The (101) surface plane of tetragonal BaGaSbF (space group P4/nmm) (t_film = 8.3 Å) was studied in HSE06, where its calculated band gap equals 0.7 eV. Within HSE12, the (100) surface plane of orthorhombic La2AuCu intermetallic (space group Pmn21) (t_film = 9.3 Å) is found to have a calculated band gap of 0.0 eV.